[rigid-ion Morse (force field)] ZrBaO3 (space group R-3): bulk modulus B = 105 GPa
[PBEsol] UKF6 (space group R-3): bulk modulus B = 12 GPa
[HSE06] ScTiGeN (space group P-3m1): bulk modulus B = 149 GPa
[PBEsol] MoTa2Ti (space group F-43m): bulk modulus B = 197 GPa
[LDA] BaSe (space group P63/mmc): bulk modulus B = 42 GPa [experiment: BaSe (Fm-3m): bulk modulus 39.6 GPa (298 K, isothermal)]
[PBEsol] SnCu2STe2 (space group P3m1): bulk modulus B = 77 GPa
[SevenNet-l3i5 (machine-learned potential)] Ti2HfN (space group Cmmm): bulk modulus B = 114 GPa
[r²SCAN] FePS (space group P2_1/c): bulk modulus B = 170 GPa